{"compound": "Cu2InAlTe4", "space_group": "I-4", "method": "DFT-PBEsol", "hole eff. mass (directional harmonic avg.) [m_0]": 0.146, "Voigt–Reuss–Hill shear modulus [GPa]": 22.99, "aggregate Young's modulus Y (VRH) [GPa]": 60.43, "elastic constant C11 [GPa]": 74.21, "elastic constant C12 [GPa]": 44.63, "elastic constant C13 [GPa]": 44.45}
{"compound": "GaMgRhTi", "space_group": "No. 216", "method": "WC", "hole eff. mass (directional harmonic avg.) [m_0]": 0.925}
{"compound": "BrCl5Cs3Lu", "space_group": "No. 1", "method": "DFT-r2SCAN", "remark": "doubtful", "hole eff. mass (directional harmonic avg.) [m_0]": 3.667}
{"compound": "ScCu2GaO4", "space_group": "P-3m1", "method": "rev-vdW-DF2", "remark": "doubtful", "hole eff. mass (directional harmonic avg.) [m_0]": 1.106}